First-principles data

| crystal | space group | theory | energy of mixing from ZnLuAlSeTe3 and ZnLuGaSeTe3 in the P1 structure [meV/atom] |
|---|---|---|---|
| triclinic Zn2Lu2AlGaSe2Te6 | P1, No. 1 | HSE06 | 0.016 |